compound; method; remark; reaction energy with each species adsorbed separately [eV]
the reaction SiH2CH3* → CH3* + SiH2* on Si-terminated NiSi2(111); r2SCAN+rVV10//rev-vdW-DF2; not checked against measurements; -0.16